Calculations on Cd2Hg3STe4 [Cm] (-0.8% uniaxial strain along [010]) with DFT (LDA) yield a strain energy E_s of 0.282 meV/atom and a uniaxial stress (tension positive) of -0.355 GPa.

Calculations on ordered Sc0.75Al0.25N [Pm-3m] (+4.5% equibiaxial strain in (001)) with DFT (r2SCAN) yield a computed lowest direct band-gap energy E_dir of 0.698 eV.

With DFT (r2SCAN), we obtain for Al6PAs5 [P3m1] a ρ of 3.492 g/cm3, an average nearest-neighbor distance of 2.434 Å, a length of lattice vector a of 3.982 Å, a c-axis lattice parameter of 19.65 Å and an average distance from the Al site to its 4 nearest neighbors of 2.445 Å.

With hybrid DFT (HSE06), we obtain for NiAuIn2 [P-3m1] a B_0 of 93 GPa.

With hybrid DFT (HSE06), we obtain for RuPd3 [Pm-3m] (remark: without LO-TO splitting) a highest-frequency Γ mode without LO–TO splitting of 226 cm^-1.

With vdW-DF2, we obtain for monoclinic wolframite ScNbO4 an atomic volume of 12.4 Å³ per atom.

With hybrid DFT (HSE06), we obtain for Pd6Ge2Si [P-6] an atomic volume of 14.7 Å³ per atom.

With DFT-PBEsol, we obtain for LaAg2Al2 [I4/mmm] (-1.5% equibiaxial strain in (110)) a lowest zone-center optical phonon frequency (negative if imaginary) of 49.22 cm^-1.